DFT results

At the HSE06 hybrid DFT level, interstitial Ti in wurtzite GaN [P63mc] (charge +3, spin 1/2, about Cs symmetry, nucleus: Ga with 4 N at 1.91 to 2.01 Å, 2.81 Å from the atom with the most spin) shows a nuclear quadrupole coupling constant (NQCC) of gallium-69 of 25.1 MHz, a η_EFG of 0.79, an atomic spin population (Voronoi partitioning) of 0.006 electrons, a Ns↑ − Ns↓ in the atom's PAW sphere of 0.002 electrons, a l = 1 component of the spin population in the atom's PAW sphere of -0.003 electrons and a d-projected spin magnetization within the atom's PAW sphere of 0.005 electrons.
According to DD-PBE0 on HSE06 geometries, a complex of H at an interstitial site and a N-for-O substitution in monoclinic Ga2O3 (charge +1, spin 1/2, on the O site with 3 Ga at a mean 1.87 Å, about C1 symmetry, nucleus: Ga with 3 O at 1.83 to 1.87 Å and 1 N at 1.89 Å, 1.89 Å from the atom with the most spin) (remark: this charge is never the stable one) has a nuclear quadrupole coupling constant (NQCC) of gallium-69 of 15.3 MHz and an atomic spin population (Voronoi partitioning) of -0.001 electrons.
According to r2SCAN on HSE06 geometries, a complex of H at an interstitial site and a vacancy on the Ga sublattice in indium gallium zinc oxide InGaZnO4 [P2/m, no. 10] (Ga and Zn ordered in rows, charge -1, spin 1/2, about C1 symmetry, nucleus: Ga with 5 O at 1.89 to 2.15 Å, 3.86 Å from the atom with the most spin) (remark: this charge is never the stable one) has a nuclear quadrupole coupling constant (NQCC) of gallium-69 of 6.42 MHz and an atomic spin population (Voronoi partitioning) of 0.001 electrons.